formula  observed  method  remark  result
F-terminated diamond(110) covered by ScPd2Ga  -  r2SCAN with HSE06 band edges  this method failed its lab check  electron barrier 0.33 eV; hole barrier 4.97 eV
Ge(110) covered by ErH2  -  r2SCAN with HSE06 band edges  this method failed its lab check; 4f levels left out  electron barrier 0.49 eV; hole barrier 0.16 eV
HfSiO4(101) (zircon structure)–Au(111) interface  -  r2SCAN+rVV10 with HSE06 band edges  -  electron barrier 4.47 eV
Si(111) covered by VB  -  r2SCAN with HSE06 band edges  this method failed its lab check  electron barrier 0.58 eV; hole barrier 0.54 eV
Si(001) covered by WSi2, with interfacial Ba  -  r2SCAN with HSE06 band edges  this method failed its lab check  electron barrier 0.36 eV; hole barrier 0.76 eV
KBr(001) (rock salt structure)–Au(001) interface  -  r2SCAN+rVV10 with HSE06 band edges  -  electron barrier 2.93 eV
GaN(0001) covered by TiN  TiN on GaN: Schottky barrier for electrons = 0.46 eV (single crystal, (0001) face, 273 K, n-type, sputtered contact film also contains alpha-Ti, current-voltage)  r2SCAN with HSE06 band edges  this method failed its lab check  electron barrier 1.09 eV; hole barrier 2.06 eV
Si(110) covered by YSi, with interfacial Sc  -  r2SCAN with HSE06 band edges  this method failed its lab check  electron barrier 0.43 eV; hole barrier 0.69 eV
N-terminated diamond(001) covered by LaS  -  r2SCAN with HSE06 band edges  this method failed its lab check  electron barrier 3.46 eV; hole barrier 1.84 eV
La2SiO5(100) (X1 oxyorthosilicate structure)–Ag(111) interface  -  r2SCAN+rVV10 with HSE06 band edges  -  electron barrier 3.04 eV
3C-SiC(110) covered by ScPd  -  r2SCAN with HSE06 band edges  this method failed its lab check  electron barrier 1.13 eV; hole barrier 1.09 eV
TiNi on diamond(001)  -  r2SCAN with HSE06 band edges  this method failed its lab check  electron barrier 3.92 eV; hole barrier 1.38 eV
Si(111) covered by ZrOs2  -  r2SCAN with HSE06 band edges  this method failed its lab check  electron barrier 0.46 eV; hole barrier 0.66 eV
O-terminated diamond(110) covered by Ru  -  r2SCAN with HSE06 band edges  this method failed its lab check  electron barrier 3.51 eV; hole barrier 1.78 eV
single-layer ZrSe3/Pd(111)  -  r2SCAN+rVV10 with HSE06 band edges  the sheet didn't stay whole; this method failed a lab check: a barrier's change between two contacts, against spectra  electron barrier 0.373 eV; hole barrier 0.85 eV
β-Ga2O3(010) covered by Tl  -  r2SCAN with HSE06 band edges  this method failed its lab check  electron barrier 0.82 eV; hole barrier 3.37 eV